According to ωB97M(2)//PBE0-D3(BJ), gaseous Fe(nacnac)3 (nacnac: N,N'-dimethyl-2,4-pentanediiminato) (remark: a ground state's spin is unsure) has an energy of the sextet relative to the doublet of 102.7 kJ/mol and an energy of the quartet relative to the doublet of 100.0 kJ/mol.